Computed values

a-HfO2 with an OH site density of 6.7 sites/nm², inhibitor layer of methanethiol (bound by MeSH + OH* → CH3S* + H2O), lateral cell area: 1.19 nm²
functional: ωB97M-V//r2SCAN+rVV10
remark: r2SCAN+rVV10 missed its lab check on layers' densities and losses; one patch of a glass that a learned potential made
saturation coverage, until sites run out or further molecules gain over 0.5 eV less than the first: 3.3 molecules per nm²

MoS2 (5 ML, layer sequence AbA BcB AbA BcB AbA), site letters run upward through the stack, cations lowercase and anions uppercase
functional: LDA
remark: not checked against measurements; the LDA lacks long-range dispersion
areal binding energy per interlayer interface: 12.59 meV/Å²

Al_Zr in a stack of (010)-oriented m-ZrO2 between (001)-oriented TiN electrodes with an O excess of 5.5 nm⁻², in monoclinic ZrO2, 5.9 Å from the outermost electrode layer at interface 1, site with 7 O nearest neighbours, areal density 9.2×10¹³ cm⁻²
functional: r2SCAN
remark: one site in one model
defect charge state in electronic equilibrium with the electrode: -1 e
change in the electrode's Bader electron count caused by the defect: -0.37
Q_Bader(Al): 2.60 e
minimum bond length at the Al atom (Al–O bond): 1.89 Å

SiO2 (space group #152), alpha-quartz lattice, isotropic in-plane tensile strain on (10-10), stress-free in the perpendicular direction
functional: r2SCAN
in-plane normal stress along [-12-10] at maximum stress (tension positive): 35.5 GPa
in-plane normal stress σ ⊥ [-12-10] at σ_max (+ for tension): 35.6 GPa
shortest Si–O bond length at peak stress among bonds present in the unstrained crystal: 1.67 Å
length of the longest original Si–O bond at the stress maximum: 1.87 Å

amorphous GaZnO_x (Ga/Zn = 2/1), O atom (bonded to 3 Ga; 2.84 Å from the defect) at an O vacancy holding one H (charge -1; as H on metal; the missing O was bonded to 2 Ga and 1 Zn; nearest metals Ga at 1.3 Å, Ga at 2.0 Å, Zn at 2.1 Å, Ga at 3.1 Å and Ga at 3.3 Å)
functional: HSE06 on r2SCAN geometries
remark: such values missed their lab check; a learned potential made the glass; metals trap two of the electrons, and in HSE06 such forms are almost never as stable as charge +1
nuclear quadrupole coupling constant C_Q of ¹⁷O: 6.27 MHz

gaseous WFCl4⁺, cation of: tetrachlorofluorotungsten
functional: ωB97M-V//ωB97X-D3(BJ)
ground-state multiplicity: 1

dissociative electron ionisation of an isolated MgBr2 molecule giving neutral MgBr, Br⁺ and 2 outgoing electrons
functional: ωB97M-V//ωB97X-D3(BJ)
remark: not checked against measurements
thermodynamic threshold (T = 0 K): 15.80 eV

H/Si(100)-(2×1) (1 ML, one H per dimer atom), C atom (in C3H7Cl2Si; bonded to 2 H, C and Si) of the adsorbed product of the step Si-H* + Si(nPr)Cl3 → Si-Si(nPr)Cl2* + HCl, adsorbed at a surface density of 0.85 × 10¹⁴ per cm²
functional: PBEsol ΔSCF on r2SCAN+rVV10 geometries
remark: its lab check passed, but had no case like this; the product may have lower forms
C 1s binding energy (referenced to the vacuum level of the adsorbate-free surface, calibrated to one measured line): 289.05 eV

gaseous Fe(dmbd)⁻, sextet, anion of: (2,3-dimethylbutadiene)iron
functional: PBE0-D3(BJ)//ωB97X-D3(BJ)
remark: the quartet is spin-contaminated, so the true gap may differ much; a ground state's spin is unsure; the ion may have a lower form
electronic energy of the S = 3/2 state relative to the S = 5/2 state: 0.10 eV

non-crystalline Si3N4 with 4.3 surface NH2 and 4.3 surface NH per square nanometer, reaction [C2H4S2]H* + HfCl4 → [C2H4S2]HfCl3* + HCl at a full inhibitor layer of 1,2-ethanedithiol (bound by ethanedithiol + NH2* → C2H5S2* + NH3; 3.4 per nm²), less one molecule per cell,, at a gas pressure of 10 Pa, in a 1.16 nm² simulation cell
functional: transition-state theory on HSE06-D3(BJ)//r2SCAN+rVV10
remark: not checked against measurements; a lower path may exist; its edge-sharing tetrahedra may be unusually reactive; one patch of a glass that a learned potential made; the reference layer relaxed to a lower form; the slab has a lower form; with estimated vibrations
Arrhenius Ea of the reaction from the adsorbed state at 250 °C: 1.64 eV
log10[k(250 °C)/s⁻¹] for the adsorbed precursor state reacting: -2.7
log kb (base 10, backward reaction, s⁻¹) at 250 °C: 9.4
log10 of the reaction probability at 250 °C: -5.9

a free-standing (001) film of 3 cation layers cut from rutile (P42/mnm) TiO2, bare, held to its symmetry
functional: one-shot HSE06 on r2SCAN+rVV10 orbitals and geometries
remark: this method missed its lab check; keeps its phase only while its symmetry is held; the k-mesh can miss a band edge
ionisation energy from the bulk band edge (mean of both faces): 6.50 eV

SiO2 on Si(001) (model 2), regular Si-Si bond with added Cl (charge +1; 1.5 Å into the Si from the interface; nearest its centre are Si at 0.9 Å, Cl at 2.0 Å and Si at 2.0 Å) in a stack
functional: PBEsol on HSE06 geometries
remark: atoms' shifts narrowly missed their lab check; one small model of the interface; the named bond stays whole, and another breaks
O 1s ΔBE due to the defect (initial state, single atom, r = 3.1 Å from the defect centre): 0.42 eV
Si 2p ΔBE due to the defect (initial state, single atom, r = 3.2 Å from the defect centre): 0.44 eV
O 1s ΔBE due to the defect (initial state, single atom, r = 3.2 Å from the defect centre): 0.38 eV
Si 2p ΔBE due to the defect (initial state, single atom, r = 3.5 Å from the defect centre): 0.38 eV
Si 2p ΔBE due to the defect (initial state, single atom, r = 3.7 Å from the defect centre): 0.34 eV
Si 2p ΔBE due to the defect (initial state, single atom, r = 4.0 Å from the defect centre): 0.40 eV

EtSH adsorbed on 4H-SiC(0001), with one H on each top Si atom, molecular adsorbate, areal density 1.02 nm⁻²
functional: r2SCAN+rVV10
substrate deformation energy E_def,sub: 0.00 eV
energy cost of distorting the adsorbate from its free geometry to its adsorbed geometry: 0.00 eV
interaction energy of adsorbate and substrate frozen in their adsorbed geometries: -0.25 eV
ΔEc,nl on adsorption (nonlocal dispersion term): -0.19 eV

Al3Lu(100) surface Lu vacancy (L12, Al/Lu-terminated), unreconstructed surface, lowest-energy termination
functional: r2SCAN
remark: not checked against measurements; uses lower magnetic states in which it wasn't relaxed
effective formation energy with chemical potentials set by the stoichiometric bulk crystal at 300 °C: 0.58 eV

clean amorphous InGaZnO4, Cl atom (bonded to Hf, and to Zn of the surface) of intact adsorbed HfCl4, adsorbed at a surface density of 0.86 × 10¹⁴ per cm²
functional: PBEsol ΔSCF on r2SCAN+rVV10 geometries
remark: not checked against measurements; one small patch, and a learned potential made the glass
Cl 2p3/2 CLS vs. Hf-bonded Cl in gas-phase HfCl4: -1.21 eV

shandite Ni3Sn2S2, r2SCAN-optimized geometry
functional: r2SCAN + Boltzmann transport with a constant mean free path
remark: this method missed its lab check; the bands' parts of the mean Hall coefficient nearly cancel, so unequal scattering could change even its sign
1/(e·abs(mean RH)) at 295 K: 2.58 ×10²² cm⁻³
Hall mobility per nm of mean free path at 295 K: 1.24 cm²/(V s)

vapor-phase conversion of TiI4 and TiCl4 into TiClI3 and TiCl3I by exchange of ligands
functional: PBE0-D3(BJ)//ωB97X-D3(BJ)
remark: not checked against measurements
298 K reaction enthalpy: 0.9 kJ/mol

ordered Hf0.5Zr0.5O2 (space group #7), oxygen vacancy adjacent to an interstitial hydrogen atom, polar orthorhombic phase, Hf and Zr in alternate (001) planes, charge -3, on the O site with 2 Zr at 2.04 to 2.16 Å and 1 Hf at 2.13 Å, atom: Zr with 1 H at 2.13 Å and 6 O at 2.14 to 2.85 Å, 2.0 Å from the defect
functional: r2SCAN ΔSCF
remark: such values missed their lab check, which had only other elements
Zr 3d initial-state CLS vs. defect-free bulk: -1.89 eV

the reaction CH3CNCH3* → CH3CNCH2* + H* on Al/Rh-terminated RhAl(110)
functional: harmonic transition-state theory on rev-vdW-DF2
remark: this method missed its lab check on barriers
log10 of the forward rate constant in s⁻¹ at 200 °C: -0.2
log10 of the forward rate constant in s⁻¹ at 300 °C: 1.9
log10 of the forward rate constant in s⁻¹ at 400 °C: 3.5
log₁₀(k_−1/s⁻¹), reverse step, per site with θ = 1 for each reacting adsorbate, T = 300 °C: 7.1

RhSi (space group #62), silicon-on-rhodium-site plus rhodium monovacancy pair
functional: r2SCAN
remark: not checked against measurements
pair binding energy for Rh vacancy and Si on Rh's site (energy released on pairing): 0.54 eV

Ni in place of one Si atom 0.3 Å below the Ni/Si-terminated NiSi(111) surface, axes b < a < c, Ni relaxes off the site
functional: rev-vdW-DF2
remark: this method missed its lab check on pure metals
energy change on replacing one Si with Ni (solid Si and ferromagnetic solid Ni reservoirs): 1.02 eV
solute segregation energy (zero at the corresponding site 4.9 Å deep, negative where this site is more stable): -0.43 eV

the reaction Rh(C2H4)2Cp(g) + 5/4 CH3CH2OH(g) → Rh(s) + 5/4 CH2CO(g) + 9/2 C2H4(g)
functional: r2SCAN+rVV10//rev-vdW-DF2
remark: this method missed its lab check, putting depositions too far uphill
ΔE_rxn (electronic): 3.32 eV
thermodynamic driving force as ΔG of reaction at 200 °C, each gas at 1 bar: 0.21 eV
thermodynamic driving force as ΔG of reaction at 300 °C, each gas at 1 bar: -0.36 eV
thermodynamic driving force as ΔG of reaction at 400 °C, each gas at 1 bar: -0.92 eV

planar-constrained hexagonal h-AlN with 33.3% of the cations replaced by Sc, epitaxial constraint: wurtzite-phase (0001), biaxial strain -3%, single quasirandom configuration, Al32Sc16N48
functional: LDA
remark: not checked against measurements
energy relative to the wurtzite film: 415.1 meV per formula unit

Zn at the Σ11 (113)[1-10] symmetric tilt grain boundary of fcc Cu, solute coverage of one atom per 0.85 nm²
functional: r2SCAN
remark: only its sign was checked against measurements
change in Griffith work of interfacial separation per solute atom (Rice-Wang, negative if embrittling), solute at the energetically preferred site on either fracture surface: -0.24 eV
change in work of separation per area, solute in the most favourable surface site on either side of the fracture: -0.05 J m⁻²